## FeAlSi in I4mm, Pb atom occupying an Al lattice site, substituted fraction x = 1/9
GGA-PBEsol results
density of states within about 0.4 eV of the Fermi level: 0.423 states/eV per atom
spin polarisation near the Fermi level: -12.34 %
net spin moment of the cell: 9.124 μB
largest spin moment on one atom: 1.262 μB

## BaPt2As2 in I4/mmm, neutral missing Pt atom (4-fold site), calculated in a cell of 30 atoms
GGA-PBEsol results
density of states within about 0.4 eV of the Fermi level: 0.378 states/eV per atom

## D0c Pt3Al, Co atom occupying an Al lattice site, substituted fraction x = 1/8
r²SCAN results
remark: doubtful: the run may have ended in a false, metastable or unconverged electronic or spin state
density of states within about 0.4 eV of the Fermi level: 0.581 states/eV per atom
spin polarisation near the Fermi level: -10.01 %

## Sc2CuGa2 in P4/mbm, neutral Ga-on-Cu antisite, 30-atom cell
HISS results
density of states within about 0.4 eV of the Fermi level: 0.404 states/eV per atom

## Sc3Pd2Ge4 in C2/m, As substituting for Ge (9-fold site), 1 in 12
r²SCAN-L results
density of states within about 0.4 eV of the Fermi level: 0.364 states/eV per atom

## Y5BSe4 in I4/m, neutral missing B atom, calculated in a cell of 40 atoms
HSE results
density of states within about 0.4 eV of the Fermi level: 0.299 states/eV per atom

## Ti2CoIr3 in R-3m
GGA-PBEsol results
density of states within about 0.4 eV of the Fermi level: 1.295 states/eV per atom

## Hf4Ti3C3N4 in R3m
r²SCAN+SOC results
density of states within about 0.4 eV of the Fermi level: 0.301 states/eV per atom

## Hf2Ta2GaSi in C2
HISS results
density of states within about 0.4 eV of the Fermi level: 0.369 states/eV per atom

## Sn3Sb2As in I4/mmm
HSE03 results
density of states within about 0.4 eV of the Fermi level: 0.404 states/eV per atom

## HfZrTiTe6 in P3m1, Ta atom occupying a Hf lattice site, substituted fraction x = 1/4
rVV10 results
density of states within about 0.4 eV of the Fermi level: 0.460 states/eV per atom

## W2Re3S6Se4 in Cm
rev-vdW-DF2 results
density of states within about 0.4 eV of the Fermi level: 0.351 states/eV per atom

## V3RuRh4 in Amm2
GGA-PBEsol results
density of states within about 0.4 eV of the Fermi level: 1.015 states/eV per atom

## WCoPt2 in Cmcm
optPBE-vdW results
density of states within about 0.4 eV of the Fermi level: 0.938 states/eV per atom
spin polarisation near the Fermi level: -17.46 %
largest spin moment on one atom: 0.470 μB

## La3Co3Sb in P63/m
HSE12s results
density of states within about 0.4 eV of the Fermi level: 0.632 states/eV per atom
spin polarisation near the Fermi level: 5.26 %
largest spin moment on one atom: 2.436 μB

## linzhiite (FeSi2), Sb atom occupying a Fe lattice site, substituted fraction x = 1/8
GGA-PBEsol results
density of states within about 0.4 eV of the Fermi level: 0.423 states/eV per atom
spin polarisation near the Fermi level: 8.94 %
net spin moment of the cell: 5.076 μB
largest spin moment on one atom: 0.778 μB